InGa$_{3}$PSb$_{3}$ (space group P3m1); PET-MAD-S 1.6 (machine-learned potential); lowest optical phonon frequency at Γ (imaginary shown as negative) 31.44 1/cm
Mg-Ga-Al compound Mg$_{2}$GaAl$_{2}$ (space group P2/m); HSE06; DOS near E$_{F}$ (about ±0.2 eV) 0.326 states/eV per atom
TiMoCN (space group P$\bar{6}$), at the lattice parameters of ZrMoCN; r2SCAN; DOS near E$_{F}$ (about ±0.4 eV) 0.451 states/eV per atom
β-molybdenum digermanide (space group I4/mmm), -3.6% uniaxial deformation along [100], cell otherwise fixed; r2SCAN; lowest optical phonon frequency at Γ (imaginary shown as negative) 200.5 1/cm
Ca-Zn-In compound CaZn$_{2}$In (space group Fm$\bar{3}$m); HISS+SOC; DOS near E$_{F}$ (about ±0.2 eV) 0.307 states/eV per atom
VPb2Cl6 (space group C2/m); rVV10; incompressibility 29 GPa
CuGeAsTe (space group R3m); r2SCAN; lowest optical phonon frequency at Γ (imaginary shown as negative) 49.38 1/cm
CsMgP (cesium magnesium phosphide) (space group P4/nmm); PBEsol; lowest optical phonon frequency at Γ (imaginary shown as negative) 59.76 1/cm; direction-averaged lattice contribution to the thermal conductivity at 300 K 3.038 W/m·K; κ$_{L}$ perpendicular to c at 300 K 4.051 W/m·K; direction-averaged lattice contribution to the thermal conductivity at 300 K with every element isotopically pure 3.067 W/m·K